Simulation summary

K2MgCl2F2 (I4/mmm) | r2SCAN | magnetic moment: 0.00 μB/atom
ordered CsIn0.5Ga0.5H2 (Pmma) | r2SCAN | magnetic moment: 0.00 μB/atom
RuC3O4Br2 (Cm) | r2SCAN+rVV10 | magnetic moment: 0.00 μB/atom
CuSrBa3O5 (Cmcm) | r2SCAN | magnetic moment: 0.00 μB/atom
NaGeCl3 (P63) | HSEsol | magnetic moment: 0.00 μB/atom
Fe4Ni3Li4O11 (P1) | r2SCAN+U | magnetic moment: 0.00 μB/atom
TlCs2SbI6 (R-3) | r2SCAN | magnetic moment: 0.00 μB/atom
ReFeAl2 (P4/nmm) | r2SCAN | magnetic moment: 0.00 μB/atom
CrCoNi3B5 (Amm2) | r2SCAN | magnetic moment: 0.00 μB/atom
Zn4KSb3 (P4/mmm) | r2SCAN+rVV10 | magnetic moment: 0.00 μB/atom
CrWB2 (Amm2) | r2SCAN | magnetic moment: 0.00 μB/atom
TiI2F2 (I4/mmm) | r2SCAN+D4 | magnetic moment: 0.00 μB/atom